First-principles data

Task: estimate the r2SCAN+rVV10 result for the reaction Si-H* + MoO2Cl2 → Si-Cl* + MoHO2Cl on H-passivated Si(110) with a single H bonded to every outermost Si atom (1.25 nm² surface unit cell).
Answer: Si–Cl separation at the saddle point for the bond that forms 2.51 angstrom, Mo–H separation at the saddle point for the bond that forms 1.85 angstrom, dTS(Si–H) of the bond cleaved in the reaction 1.81 angstrom and lower bound on the imaginary frequency of the transition state 122 cm⁻¹

Q: What does r2SCAN+rVV10 give for one H2O molecule in amorphous SiO2 (low density) (at the saddle point of the hop through one cell's limiting aperture, a ring window of 9 Si and 9 O atoms, centered 2.33 Å from the closest atom of the undeformed glass, nearest contact H–O 1.86 Å) (remark: the glass is a bond-switching model)?
A: The ω_harm of the guest (7th highest mode, fixed host) is 250 cm⁻¹ and the ω_harm of the guest (8th highest mode, fixed host) is 200 cm⁻¹.

Task: estimate the PBEsol+SOC + Landauer transport result for the bcc Mo(110) / I4/mmm Pt2Si(112) junction (listed from the bottom up, matched at 6:2 surface cells, strained by up to 2.9%, each crystal's close-packed rows turned from the last one's by 16°) (remark: the same calculation in r2SCAN missed its lab check on sharp joins of pure metals; an idealized interface).
Answer: RA 2.06 fΩ m², R̄ (incident from bottom Mo) 72.8 %, average reflection probability of electrons arriving from the overlying Pt2Si 57.3 % and ballistic Landauer conductance per unit area 0.3153 ×10¹⁵ S/m²

Task: estimate the HSE06 result for the Mg_Si–V_N center in β-Si3N4 [P63/m, hexagonal] (charge -2, spin 1/2, on the N site with 3 Si at a mean 1.73 Å, about Cs symmetry, nucleus: Mg with 3 N at 1.99 to 2.00 Å, part of the defect, 2.72 Å from the atom with the most spin) (remark: the isotropic part lacks core polarization).
Answer: principal value of A(²⁵Mg) with the lowest magnitude -0.49 MHz, ²⁵Mg HFC principal component Aii (middle in magnitude) 2.40 MHz and magnesium-25 hyperfine interaction along the principal axis of strongest coupling 3.15 MHz

Q: What does a mean-field microkinetic model on r2SCAN+rVV10//rev-vdW-DF2 (worse than guessing on published processes) give for thermal ALD of NiAl on Al/Ni-terminated NiAl(110) from Ni(tmeda)Cl2, then Al(N(CH3)2)3, then H2 (doses: 10 Pa for 2 s then 100 Pa for 10 s then 100 Pa for 10 s, with 5 s purges, tmeda: tetramethylethylenediamine) (remark: this model missed its lab check; the model has no sink for the precursor's carbon, so any that stays limits growth; the precursor may be bound too weakly, as this method favours another spin; no growth of NiAl, with solid AlN favoured; that may be false, as this functional puts deposition too far uphill; a gap in growth may be false, as a full layer can jam in the model)?
A: The net growth per cycle (GPC) of Al at 200 °C is 0.00 atoms/nm² and the net growth per cycle (GPC) of Ni at 200 °C is 0.00 atoms/nm².

Task: estimate the r2SCAN with semicore states result for an In atom (bonded to 6 O at 2.06 to 2.40 Å) in amorphous In2O3 (defect-free, quenched sample 4) (remark: such values missed their lab check, which had only other elements; a learned potential made the glass; the sign means little, as η is near 1).
Answer: QCC C_Q for In-115 -263 MHz

Q: What does one-shot HSE06 on r2SCAN+rVV10 orbitals and geometries give for a free-standing (100) film of 6 cation layers cut from polar orthorhombic (Pca21) Hf0.5Zr0.5O2 (polar axis c, Hf and Zr in alternate planes, with 1 NH3 taken up on each face per 26 Å² cell) (remark: not checked against measurements; sensitive to the arrangement of H; the k-mesh can miss a band edge)?
A: The EA (bulk band edge, positive polar face) is 1.63 eV and the electron affinity from the bulk CBM at the negative polar surface is 1.86 eV.

Task: estimate the rev-vdW-DF2 result for the reaction cyclo[CCHCHCHCH]* + O* → cyclo[CCCHCHCH]* + OH* on Mo(110).
Answer: C–H distance in the transition state, breaking bond 1.54 angstrom, H-O bond length in the transition state (forming bond) 1.21 angstrom, transition-state imaginary-mode wavenumber with immobile slab atoms, sign dropped 1379 cm⁻¹, total net Bader charge of the adsorbed species in the TS geometry -1.98 e and zero-point energy correction to the forward activation energy -0.12 eV